| Formula | Symmetry | System | Functional | Remark | E_f [eV/atom] | experimental value |
|---|---|---|---|---|---|---|
| Cs4Ag2SbBi | #38 | - | r²SCAN+rVV10 | doubtful: it includes the strain energy of another functional's geometry | -0.45 | - |
| GeSb2Se2Te2 | R3m | - | LAK | doubtful: it includes the strain energy of another functional's geometry | -0.02 | - |
| Cd2HgS2Se | #8 | - | DFT (LDA) | - | -0.50 | - |
| SnO2 | P3221 | - | DFT (LDA) | - | -1.47 | SnO2 (rutile, P42/mnm): formation enthalpy -138.8 kcal/mol |
| ordered BeTe0.5Se0.5 | #8 | - | DFT-PBE | - | -0.56 | - |
| MnP2GeSe6 | #5 | atomically thin sheet, 1-layer-thick film | DFT (LDA) | doubtful: it includes the strain energy of another functional's geometry | -0.07 | - |
| PdNiSi | P-62m | - | DFT-PBEsol | - | -0.70 | - |
| ordered Sc0.8Ga0.2N | #12 | - | PET-OMat-S (machine-learned potential) | - | -1.56 | - |
| Co3Ag | #139 | - | MACE-MPA-0 (machine-learned potential) | - | 0.36 | - |
| Cu2TlTe2 | #139 | - | DFT (LDA) | doubtful: it includes the strain energy of another functional's geometry | -0.10 | formation enthalpy -94.3 kJ/mol (298 K, EMF) |
| Cd2Zn3S3Se2 | #160 | - | DFT (LDA) | doubtful: it includes the strain energy of another functional's geometry | -0.72 | - |
| TaNbN2 | P-3m1 | - | DFT-PBE | - | -0.98 | - |
| CsKGe2I6 | #160 | - | rSCAN | doubtful: it includes the strain energy of another functional's geometry | -1.01 | - |
| RbKNiF6 | #216 | - | DFT (LDA) | - | -2.40 | - |
| Ni4CuAgTe8 | #216 | - | DFT-PBE | doubtful: it includes the strain energy of another functional's geometry | -0.16 | - |
| ordered In0.5Ga1.5O3 | #146 | - | MACE-MPA-0 (machine-learned potential) | - | -1.90 | - |